DFT results

1. SnZnAu2Ba (I-4m2, No. 119): DFT (r2SCAN) states at the Fermi level per eV per atom of its element (Ba 5d) 0.61, states at the Fermi level per eV per atom of its element (Au 5d) 0.079, states at the Fermi level per eV per atom of its element (Zn 3d) 0.006, states at the Fermi level per eV per atom of its element (Sn 5s) 0.041, states at the Fermi level per eV per atom of its element (Sn 5p) 0.63
2. Ti4ZnGa3 (Fmmm): DFT (r2SCAN) states at the Fermi level per eV per atom of its element (Ti 3d) 1.12, states at the Fermi level per eV per atom of its element (Zn 3d) 0.018, states at the Fermi level per eV per atom of its element (Ga 4s) 0.007, states at the Fermi level per eV per atom of its element (Ga 4p) 0.19
3. Hf3C2 (R-3m, No. 166): DFT (r2SCAN) states at the Fermi level per eV per atom of its element (Hf 5d) 0.61, states at the Fermi level per eV per atom of its element (C 2p) 0.11
4. Sn2AlMgSr (I-4m2, No. 119): DFT (r2SCAN) states at the Fermi level per eV per atom of its element (Sr 4d) 0.25, states at the Fermi level per eV per atom of its element (Al 3p) 0.17, states at the Fermi level per eV per atom of its element (Sn 5s) 0.063, states at the Fermi level per eV per atom of its element (Sn 5p) 0.43
5. Ag3Au2Br8 (P-1): r2SCAN+rVV10 states at the Fermi level per eV per atom of its element (Ag 4d) 0.040, states at the Fermi level per eV per atom of its element (Au 5d) 0.53, states at the Fermi level per eV per atom of its element (Br 4p) 0.28
6. Rh4Ba2Si5 (Cmcm, No. 63): DFT (r2SCAN) states at the Fermi level per eV per atom of its element (Ba 5d) 0.11, states at the Fermi level per eV per atom of its element (Rh 4d) 0.23, states at the Fermi level per eV per atom of its element (Si 3p) 0.15
7. RhPdGe (F-43m): DFT (r2SCAN) states at the Fermi level per eV per atom of its element (Rh 4d) 0.65, states at the Fermi level per eV per atom of its element (Pd 4d) 0.26, states at the Fermi level per eV per atom of its element (Ge 4s) 0.053, states at the Fermi level per eV per atom of its element (Ge 4p) 0.21
8. In4ZnIr2 (R-3m, No. 166): DFT (r2SCAN) states at the Fermi level per eV per atom of its element (Ir 5d) 0.50, states at the Fermi level per eV per atom of its element (Zn 3d) 0.010, states at the Fermi level per eV per atom of its element (In 5s) 0.069, states at the Fermi level per eV per atom of its element (In 5p) 0.37
9. NbReSi (Ima2): DFT (r2SCAN) states at the Fermi level per eV per atom of its element (Nb 4d) 0.59, states at the Fermi level per eV per atom of its element (Re 5d) 0.54, states at the Fermi level per eV per atom of its element (Si 3p) 0.073
10. Sc2Ni3Ge4 (Cmce): DFT (r2SCAN) states at the Fermi level per eV per atom of its element (Sc 3d) 0.73, states at the Fermi level per eV per atom of its element (Ni 3d) 0.59, states at the Fermi level per eV per atom of its element (Ge 4s) 0.038, states at the Fermi level per eV per atom of its element (Ge 4p) 0.26
11. Hf6RuZn5 (Cmmm): DFT (r2SCAN) states at the Fermi level per eV per atom of its element (Hf 5d) 0.29, states at the Fermi level per eV per atom of its element (Ru 4d) 0.26, states at the Fermi level per eV per atom of its element (Zn 3d) 0.005
12. ThMgPd2Ge2 (P-3m1): DFT (r2SCAN) states at the Fermi level per eV per atom of its element (Th 6d) 0.85, states at the Fermi level per eV per atom of its element (Th 5f) 0.26, states at the Fermi level per eV per atom of its element (Pd 4d) 0.31, states at the Fermi level per eV per atom of its element (Ge 4s) 0.024, states at the Fermi level per eV per atom of its element (Ge 4p) 0.52
13. Au3PdCa2 (Pmm2, No. 25): DFT (r2SCAN) states at the Fermi level per eV per atom of its element (Ca 3d) 0.24, states at the Fermi level per eV per atom of its element (Pd 4d) 0.21, states at the Fermi level per eV per atom of its element (Au 5d) 0.054
14. Al3Cu7La2 (P2/m, No. 10): DFT (r2SCAN) states at the Fermi level per eV per atom of its element (La 5d) 0.82, states at the Fermi level per eV per atom of its element (La 4f) 0.089, states at the Fermi level per eV per atom of its element (Cu 3d) 0.11, states at the Fermi level per eV per atom of its element (Al 3p) 0.52
15. Ir2EuSi2 (I4/mmm, No. 139): DFT (r2SCAN) states at the Fermi level per eV per atom of its element (Eu 5d) 0.44, states at the Fermi level per eV per atom of its element (Eu 4f) 1.16, states at the Fermi level per eV per atom of its element (Ir 5d) 0.23, states at the Fermi level per eV per atom of its element (Si 3p) 0.15
16. Ta4ScS8 (P6_3/mmc, No. 194): DFT (r2SCAN) states at the Fermi level per eV per atom of its element (Sc 3d) 0.21, states at the Fermi level per eV per atom of its element (Ta 5d) 0.80, states at the Fermi level per eV per atom of its element (S 3p) 0.091